## LiBiTe2 (R-3m)
r2SCAN+rVV10 results
V/N: 29.3 Å^3/atom

## CdGe$_2$P$_4$Zn (I$\bar{4}$), (103) slab
r2SCAN+rVV10 results
remark: may be polar
surface energy: 0.99 J m-2

## CPbZr$_2$ MAX phase
r2SCAN meta-GGA results
formation energy: -0.80 eV atom⁻¹

## Mo11NiSi24 (P1), (01-1) surface, no spin
r2SCAN meta-GGA results
surface energy: 1.79 J m-2

## orthorhombic silver indium sulfide, gap: HSE06, wavelength: 589, thickness: 500
r2SCAN with independent particles and HSE06's gap results
spread of the absorption onset energy E$_{onset}$ between polarisations: 0.08 eV
α(589 nm): 5.39 per μm
theoretical maximum solar cell efficiency for a film 500 nm thick: 28.2 %
IPA optical dielectric constant: 5.98

## CrVO4-type thallium(III) phosphate
r2SCAN meta-GGA results
ρ$_{calc}$: 6.31 g/cm3
energy relative to competing phases: -21 meV/atom
cohesive energy E$_c$: 4.57 eV atom⁻¹

## AgInAl4Se8 (C2), (001) surface
r2SCAN meta-GGA results
surface energy: 0.50 J m-2

## Bi$_2$Ca$_2$Mg (Cmc2$_1$)
r2SCAN+rVV10 results
total magnetic moment per atom: 0.00 μ_B/atom